First-principles data

asymmetric 41.0° grain boundary (1 -11 7)/(3 -3 1) (Σ57) in fcc Rh
functional: RPBE
remark: not checked against measurements
specific grain boundary energy: 1.41 J/m²

the asymmetric 8.2° tilt grain boundary about [0001], (1 -2 1 0)/(3 -8 5 0) in hcp Ru
functional: RPBE
remark: not checked against measurements; a lower structure may exist
specific grain boundary energy: 1.33 J/m²

Σ59 (553)[1-10] symmetric tilt grain boundary in diamond-cubic C
functional: HSE06
remark: not checked against measurements
interfacial energy of the grain boundary: 2.296 J/m²

Σ31 (651)[-111] symmetric tilt grain boundary in CsCl-type NiAl
functional: PBEsol
remark: not checked against measurements; a lower structure may exist; may depend on the cell's size
interfacial energy of the grain boundary: 1.115 J/m²

the Σ17 (410)[001] symmetric tilt grain boundary in bcc Mo
functional: RPBE
remark: the same calculation in r2SCAN missed its lab check
interfacial energy of the grain boundary: 1.904 J/m²

Σ33 (714)[11-2] symmetric tilt grain boundary in rock-salt TiN
functional: RPBE
remark: not checked against measurements
interfacial energy of the grain boundary: 2.020 J/m²

(50-52) twin boundary of TaN with the WC structure
functional: r2SCAN
remark: not checked against measurements; a lower structure may exist
specific grain boundary energy: 2.872 J/m²
area-normalised excess volume: 0.64 angstrom

Σ59 (553)[1-10] symmetric tilt grain boundary in fluorite NiSi2
functional: RPBE
remark: not checked against measurements
interfacial energy of the grain boundary: 0.766 J/m²

Σ9 [1-10] (5 5 11)/(1 1 13) ATGB in fcc Al
functional: PBEsol
remark: the same calculation in r2SCAN missed its lab check; may depend on the cell's size
interfacial energy of the grain boundary: 0.431 J/m²

the Σ9 (221)[1-10] symmetric tilt grain boundary in rock-salt MgO
functional: PBEsol
remark: not checked against measurements
interfacial energy of the grain boundary: 2.165 J/m²

Σ5 [001](310) symmetric tilt grain boundary in fcc Ir
functional: RPBE
remark: the same calculation in r2SCAN missed its lab check
interfacial energy of the grain boundary: 1.519 J/m²

[11-2] symmetric tilt GB Σ25(534) of body-centred cubic Fe
functional: r2SCAN
remark: this method missed its lab check; r2SCAN probably overstates its magnetism
interfacial energy of the grain boundary: 1.151 J/m²
excess volume normalized by grain boundary area: 0.20 angstrom

(-201) twin interface in beta-Ga2O3
functional: HSE06
remark: not checked against measurements
interfacial energy of the grain boundary: 0.254 J/m²

Σ11 (332)[1-10] symmetric tilt grain boundary in rock-salt TiC
functional: PBEsol
remark: not checked against measurements
interfacial energy of the grain boundary: 2.306 J/m²

Σ29 (520)[001] symmetric tilt grain boundary in CsCl-type RuAl
functional: r2SCAN
remark: not checked against measurements; a lower structure may exist
interfacial energy of the grain boundary: 1.418 J/m²
excess volume normalized by grain boundary area: 0.29 angstrom

Σ29 (520)[001] symmetric tilt grain boundary in bcc W
functional: RPBE
remark: the same calculation in r2SCAN missed its lab check
interfacial energy of the grain boundary: 2.510 J/m²